First-principles data

r2SCAN+rVV10 run on OH-terminated amorphous SiO2 (4.1 OH nm⁻²), band of the Hf-N stretch of N bonded to two C and Hf (mixed with the rock of CH3 bonded to N; symmetric N-C stretch of CH3 bonded to N; one mode per cell) at the reacting site before the step O-H* + (O)2Hf(C5H5)(NMe2)* → (O)3Hf(C5H5)* + HNMe2 (earlier: HfCp(NMe2)3 binds at O-H and loses NMe2 as HNMe2, then the grafted group loses NMe2 as HNMe2 to another O-H), supercell cross-section 1.5 nm² (remark: not checked against measurements; one small patch, and a learned potential made the glass) finished: out-of-plane IR intensity per cell = 1.7 km/mol